r2SCAN meta-GGA gives Ga2ZnIr2OsGe2 (012) (Pnn2) (remark: may be polar) a specific surface energy of 1.85 J/m².
r2SCAN meta-GGA predicts that Y4PbSi3O13 (10-12) (P63) (remark: may be polar) has a specific surface energy of 1.34 J/m².
r2SCAN meta-GGA gives the (001) surface of ScZrP2 (P4/mmm) a specific surface energy of 0.87 J/m².
r2SCAN meta-GGA gives CuNiCsP2 (001) (P4/nmm) (spin-unpolarized) a specific surface energy of 0.35 J/m².